Computed values

AgNiBa6 [P-31c] | r²SCAN | density 3.953 g/cm³ | mean distance to the nearest neighbour 3.142 Å | lattice constant a 7.926 Å | lattice constant c 15.30 Å | mean distance from the Ag site to its 6 nearest neighbours 3.361 Å
Al3MnNiPtZr3 [P-6] | r²SCAN | density 7.434 g/cm³ | mean distance to the nearest neighbour 2.571 Å | lattice constant a 7.087 Å | lattice constant c 3.407 Å | mean distance from the Mn site to its 9 nearest neighbours 2.670 Å
NiV5Ge4 [Pm] | GGA-PBEsol | density 6.790 g/cm³ | mean distance to the nearest neighbour 2.397 Å | lattice constant a 4.969 Å | lattice constant b 4.163 Å | lattice constant c 7.141 Å | β of the conventional cell 91.16 °
AgCu5Se [P4/mmm] | r²SCAN | density 8.400 g/cm³ | mean distance to the nearest neighbour 2.563 Å | lattice constant a 3.736 Å | lattice constant c 7.147 Å | mean distance from the Cu site to its first shell of neighbours 2.680 Å
HfZr4C4P [I4/mmm] | r²SCAN | density 7.339 g/cm³ | mean distance to the nearest neighbour 2.325 Å | lattice constant a 3.427 Å | lattice constant c 23.98 Å | mean distance from the P site to its 6 nearest neighbours 2.479 Å
Au8WNb [P4/m] | r²SCAN | density 17.85 g/cm³ | mean distance to the nearest neighbour 2.827 Å | lattice constant a 6.394 Å | lattice constant c 4.215 Å | mean distance from the Au site to its 12 nearest neighbours 2.905 Å
AlGa6Mg [P4/mmm] | r²SCAN | density 5.587 g/cm³
FeYI [P-3m1] | r²SCAN+D3(BJ) | density 5.720 g/cm³ | mean distance to the nearest neighbour 2.790 Å | lattice constant a 3.942 Å | lattice constant c 11.72 Å | mean distance from the Fe site to its 3 nearest neighbours 2.278 Å
In2CuAg2 [C2/m] | GGA-PBEsol | density 9.534 g/cm³ | mean distance to the nearest neighbour 2.824 Å | lattice constant a 4.262 Å | lattice constant b 4.241 Å | lattice constant c 10.01 Å | β of the conventional cell 101.6 °
GaMn3 [Pmm2] | r²SCAN | density 6.613 g/cm³ | mean distance to the nearest neighbour 2.718 Å | lattice constant a 2.797 Å | lattice constant b 4.434 Å | lattice constant c 4.748 Å | shortest distance from Ga to another atom 2.712 Å; vs observed: GaMn3 (tetragonal, I4/mmm): density = 7184 kg/m³, or 7.184 g/cm³ (300 K, from X-ray cell)
La3MgN [Pmmm] | r²SCAN | density 5.370 g/cm³ | mean distance to the nearest neighbour 2.787 Å | lattice constant a 3.706 Å | lattice constant b 5.171 Å | lattice constant c 7.343 Å | mean distance from the N site to its 6 nearest neighbours 2.568 Å
Y4Sr4Ba [I4/mmm] | GGA-PBEsol | density 3.926 g/cm³ | mean distance to the nearest neighbour 3.743 Å | lattice constant a 11.49 Å | lattice constant c 5.403 Å | mean distance from the Y site to its 12 nearest neighbours 3.810 Å